Computed values

- bare monoclinic ZrO2(-111), F atom (bonded to N; one of 3 alike) of intact adsorbed NF3, coverage 0.75 per nm²: r²SCAN+rVV10 (remark: at best metastable, as a reacted form is lower) bond length F-N 1.38 Å, height above the adsorbate-free surface's top heavy atom 1.7 Å
- diamond cubic Si (Fd-3m), Sb on Si's site next to interstitial Si, net spin 0 μB at charge +1 and 1 μB at charge 0, in a metastable form at charge +1 and 0: r2SCAN (remark: such energies were too low in their lab check) vertical emission energy if radiative (electron capture at charge +1) 0.11 eV, vertical photoionization energy (electron release from charge 0) 0.23 eV, vertical emission energy if radiative (hole capture at charge 0) 0.54 eV, vertical photoionization energy (hole release from charge +1) 0.66 eV